Compound & Symmetry & Case & Functional & Remark & Result \\
\hline
Mg2Cu6B (magnesium copper boride) & Fm-3m, No. 225 & - & PET-MAD-S 1.6 (machine-learned potential) & - & lowest optical phonon frequency at Γ (imaginary shown as negative) 85.72 cm-1 \\
ordered Sn0.5Ge0.2Si0.3 & R3m, No. 160 & - & DFT (LDA) & - & DOS near E_F (about ±0.2 eV) 0.118 states/eV per atom \\
PtRbO6I & P312, No. 149 & - & DFT (r2SCAN) & doubtful & effective mass of electrons 1.92 mₑ \\
Cs2NaRhCl6 & P-3m1 & - & DFT (r2SCAN) & - & harmonic average of the effective mass of holes over crystal directions 4.011 mₑ \\
BaRaPd2O6 (barium radium palladium oxide) & P3m1, No. 156 & - & MS1 & - & effective mass of electrons 1.64 mₑ \\
Pd3IrGeSi3 & R3 & - & PET-OMat-S (machine-learned potential) & - & elastic stiffness c44 7.33 GPa; ν_H 0.439 \\
PtNiGe2Si2 & R-3m & +2.4% uniaxial strain along [0001], other dimensions held & DFT (r2SCAN) & without LO-TO splitting & highest-frequency Γ mode without LO–TO splitting 279 cm-1 \\
MgAl2Se4 (magnesium aluminum selenide) & I-42m, No. 121 & - & TM & - & harmonic average of the effective mass of holes over crystal directions 0.965 mₑ \\
MgBa2B2O6 & R-3m, No. 166 & - & DFT (r2SCAN) & - & Voigt–Reuss–Hill shear modulus 29.42 GPa; E_VRH 80.40 GPa; elastic stiffness c11 237.6 GPa; elastic stiffness c12 109.5 GPa; elastic stiffness c13 46.61 GPa \\
Li2TlAsS4 & I-42m & - & hybrid DFT (HSE06) & - & lattice parameter a 6.616 angstrom; c-axis lattice parameter 8.362 angstrom; density 3.824 g/cm³; mean nearest-neighbour distance 2.389 angstrom \\
NaLiCa2SbP & Pm & - & DFT (r2SCAN) & - & effective mass of electrons 0.42 mₑ \\
VFeRhPt & Pmmm & -0.5% uniaxial strain along [001] & r2SCAN+rVV10 & doubtful & DOS near E_F (about ±0.2 eV) 0.499 states/eV per atom; mean carrier speed at the Fermi energy 3.970 10⁵ m/s; spin polarization around the Fermi energy -74.94 %; maximum atom-resolved spin moment 3.137 μB \\
SnB2O3Cl2 & P31m & - & DFT (r2SCAN) & doubtful & harmonic average of the effective mass of holes over crystal directions 1.205 mₑ \\
CsAg2Cl2I & P21/m & - & DFT (PBEsol) & - & highest Γ-point phonon frequency of the simulation cell 219.0 cm-1 \\
Li2O & Pnma & -0.8% uniaxial strain along [100] & DFT (LDA) & - & strain energy E_s 0.310 meV atom⁻¹; uniaxial stress σ (positive in tension) -1.524 GPa \\
Nb2Pd intermetallic & Fmmm, No. 69 & (100) biaxial strain, ε = +0.5% & PET-MAD-S 1.6 (machine-learned potential) & - & lowest optical phonon frequency at Γ (imaginary shown as negative) 71.60 cm-1 \\
MnSr2O2Cl2 & I4/mmm, No. 139 & +1.6% strain along the [001] axis, no transverse cell relaxation & hybrid DFT (HSE06) & - & magnetic moment 0.71 μB per atom \\
NaAlSe2 (sodium aluminum selenide) & C2, No. 5 & - & rSCAN & - & theoretical min. direct gap 3.286 eV \\
MgRbSbCl6 & P312, No. 149 & - & DD-r2SCANH & - & theoretical min. direct gap 5.902 eV \\
WMoC (tungsten molybdenum carbide) & P-3m1, No. 164 & - & DFT (PBEsol) & - & mean atomic volume 12.3 Å³ per atom \\
Co2NbSi2 (cobalt niobium silicide) & I4/mmm, No. 139 & with the lattice vectors of Co2HfSi2 & vdW-DF3-opt2 & - & DOS near E_F (about ±0.2 eV) 0.711 states/eV per atom \\
Pt2Ni2GeSi & P4mm & - & DFT (r2SCAN) & - & bulk resistivity × MFP, c direction 36.57 10⁻¹⁶ Ω m² \\
ordered AgAuSe0.5S0.5 & Pm, No. 6 & - & optB86b-vdW & doubtful: it includes the strain energy of another functional's geometry & formation energy referenced to the P21/m phases of AgAuS and AgAuSe 5.238 meV atom⁻¹ \\
TiRu2Ge (titanium ruthenium germanide) & Fm-3m, No. 225 & +1.8% shear deformation between [110] and [001] & PET-MAD-S 1.6 (machine-learned potential) & - & lowest optical phonon frequency at Γ (imaginary shown as negative) 188.8 cm-1 \\